{"formula": "Sr3Bi2Fe2O9", "sg": "Imm2", "xc": "r²SCAN+U", "formation energy [eV per atom]": -2.15}
{"formula": "GeMnNb", "sg": "P-62m", "xc": "PBE", "magnetic moment per atom [Bohr magnetons per atom]": 0.00}
{"formula": "Cs2RbAuGe4", "sg": "Pmmn", "xc": "HSE06", "computed energy band gap [eV]": 1.19}
{"formula": "H₈Na₂Pd₃", "sg": "Cmmm", "xc": "r2SCAN", "magnetic moment per atom [Bohr magnetons per atom]": 0.00}
{"formula": "CoNiO₆V₂", "sg": "P1", "xc": "r²SCAN+rVV10", "magnetic moment per atom [Bohr magnetons per atom]": 0.30}
{"formula": "C₂Li₂Pd", "sg": "P-3m1", "xc": "r2SCAN", "magnetic moment per atom [Bohr magnetons per atom]": 0.00}
{"formula": "Co₆Pt", "sg": "R-3", "xc": "r2SCAN", "formation energy [eV per atom]": -0.01}
{"formula": "lutetium tantalate (LuTaO₄)", "sg": "P-1", "xc": "PBEsol", "density [g cm⁻³]": 10.03, "experiment": "LuTaO4 (phase not stated): density = 9.75 g/cm³"}
{"formula": "Li5TaO5", "sg": "C2/m", "xc": "r2SCAN", "magnetic moment per atom [Bohr magnetons per atom]": 0.00}
{"formula": "chlorine monofluoride (ClF)", "sg": "P2₁/c", "xc": "r²SCAN+rVV10", "V/N [Å^3/atom]": 18.3}
{"formula": "PdSe₄Te", "sg": "P-1", "xc": "r²SCAN+rVV10", "magnetic moment per atom [Bohr magnetons per atom]": 0.00}
{"formula": "GaRh₂V", "sg": "Fm-3m", "xc": "r2SCAN", "formation energy [eV per atom]": -0.58}
{"formula": "MnFeSbO6", "sg": "P312", "xc": "r²SCAN+U", "magnetic moment per atom [Bohr magnetons per atom]": 0.00}
{"formula": "Cl₄Cs₆O", "sg": "R-3c", "xc": "r²SCAN+rVV10", "magnetic moment per atom [Bohr magnetons per atom]": 0.00}
{"formula": "BMgRe", "sg": "Fddd", "xc": "r2SCAN", "formation energy [eV per atom]": 0.04}
{"formula": "barium copper sulfur fluoride (BaCuSF)", "sg": "P4/nmm", "xc": "an optimally tuned hybrid (PBE-based)", "tuned short-range exact-exchange mixing parameter [%]": 25.4, "Wannier spread Ω of the orbital used for tuning [Å²]": 2.03}
{"formula": "AuBr₆Cs₂Lu", "sg": "Fm-3m", "xc": "HSE06", "V/N [Å^3/atom]": 35.6}
{"formula": "O₁₂ReSc₆", "sg": "R-3", "xc": "r2SCAN", "formation energy [eV per atom]": -3.40}
{"formula": "BeH₄Mg", "sg": "Cmcm", "xc": "HSE06", "computed energy band gap [eV]": 4.09}
{"formula": "ZnW2O4", "sg": "Fd-3m", "xc": "r²SCAN+U", "formation energy [eV per atom]": -1.60}
{"formula": "Cu₂O₃Ti", "sg": "Cm", "xc": "HSE06", "formation energy [eV per atom]": -1.82}
{"formula": "F₃₉K₃₅Pt", "sg": "P4/m", "xc": "r²SCAN+rVV10", "density [g cm⁻³]": 2.65, "E_compound − E_competing phases [meV per atom]": 30, "crystal binding energy relative to isolated atoms [eV per atom]": 3.84}
{"formula": "TaO2Cl2", "sg": "P2/c", "xc": "r²SCAN+rVV10", "density [g cm⁻³]": 5.10, "E_compound − E_competing phases [meV per atom]": 21, "crystal binding energy relative to isolated atoms [eV per atom]": 5.51}
{"formula": "SbI", "sg": "C2/m", "xc": "HSE06", "computed energy band gap [eV]": 1.31}
{"formula": "FePd₂Se₂", "sg": "Ibam", "xc": "r2SCAN", "magnetic moment per atom [Bohr magnetons per atom]": 0.00}
{"formula": "MgSn3", "sg": "Pm-3m", "xc": "PBE", "formation energy [eV per atom]": -0.03}
{"formula": "GdLaPd₆", "sg": "Fm-3m", "xc": "r2SCAN", "V/N [Å^3/atom]": 17.9}
{"formula": "Ba₂HgI₂O₂", "sg": "C2/m", "xc": "LDA", "density [g cm⁻³]": 6.70}
{"formula": "B₁₀C₂Ti₅W₂", "sg": "R-3m", "xc": "r2SCAN", "formation energy [eV per atom]": -0.85}
{"formula": "Co₂FO₄P", "sg": "P-1", "xc": "a test of r²SCAN+U's magnetic order (no splitting calculated)", "average altermagnetic spin splitting (HSE06) [eV]": 0.000}
{"formula": "O₄Ra₂Sn", "sg": "I4/mmm", "xc": "r²SCANh", "V/N [Å^3/atom]": 17.3}
{"formula": "manganese orthogermanate (Mn₂GeO₄)", "sg": "Fd-3m", "xc": "r²SCAN+U", "V/N [Å^3/atom]": 11.2}